Calculations on Sr3CaSb8 (space group Cm) with AM05 (remark: doubtful: it includes the strain energy of another functional's geometry) yield an energy of mixing from SrSb2 and CaSb2 in the P21/m structure of 6.052 meV/atom.